{"formula": "Tl2(CN2)3", "sg": "R-3c, rhombohedral", "xc": "hybrid DFT (HSE06)", "calculated VBM–CBM gap [eV]": 2.24}